Compound & Symmetry & Case & Functional & Remark & Result \\
\hline
β-cesium chromium trichloride(100) surface & - & 12.4 Å thick layer & DFT (LDA) & not the ground state & magnetization M 0.80 μB per atom \\
rutile VO2 & P42/mnm & Ge substituting for V, 1 in 8 & DFT (PBEsol) & - & DOS within ~0.4 eV of E_F 0.485 states/eV per atom; spin polarization P close to the Fermi level 73.58 %; net magnetic moment of the simulation cell (spin only) 6.971 Bohr magnetons; largest local spin magnetic moment μ_spin 0.905 Bohr magnetons \\
BiSbTe3 & R3m & sheet, 2 layers & DFT (LDA) & - & electron affinity (EA) 4.42 eV \\
CdHg2Zn3Se3Te3 & P31m & - & DFT (PBEsol) & - & crystal density 6.516 g/cm3; mean NN distance 2.591 angstrom; unit-cell parameter a 7.399 angstrom; lattice parameter c 7.146 angstrom; average distance between Hg and its 4 nearest neighbours 2.728 angstrom; average distance between Cd and its 4 nearest neighbours 2.713 angstrom \\
O4 Ru1 W1(100) surface & Cmmm, orthorhombic & 6.8 Å thick layer & DFT (PBEsol) & - & surface energy 1.30 J/m² \\
In1 O4 Sc1 Zn1(11-20) surface & R3m, rhombohedral & 8.5 Å thick layer & hybrid DFT (HSE06) & - & VBM depth below vacuum 6.31 eV \\
Al1 As1 In1 P1(11-20) surface & P3m1, trigonal & 10.3 Å thick layer & HSE06@PBE & - & electron affinity (EA) 3.72 eV \\
Co1 Ge1 Ni1 Si1 & - & film with its surfaces parallel to the (001) planes, ~9 Å thick, indexed on the ordered crystal's axes & DFT (PBEsol) & - & work function φ 4.54 eV \\